DFT results

formula, space group, case, method, result
rock-salt scandium monosulfide, "Fm-3m, no. 225", "+2.25% strain along the [110] axis, no transverse cell relaxation", DFT (PBE), density of electronic states g(E) within roughly 0.2 eV on either side of the Fermi level 0.560 states/eV per atom; average Fermi velocity 6.864 10⁵ m/s; direction-averaged Drude plasma frequency 6.357 eV; directionally averaged resistivity–mean free path product 8.862 10⁻¹⁶ Ω m²; elastic strain energy 4.448 meV atom⁻¹; σ_uniaxial (tensile > 0) 3.612 GPa
Al2SbP, R-3m, -, RPBE, density of electronic states g(E) within roughly 0.2 eV on either side of the Fermi level 0.384 states/eV per atom; average Fermi velocity 8.538 10⁵ m/s; direction-averaged Drude plasma frequency 6.513 eV; basal-plane Drude plasma energy ħω_p 6.811 eV; c-axis Drude plasma frequency 5.871 eV; directionally averaged resistivity–mean free path product 11.27 10⁻¹⁶ Ω m²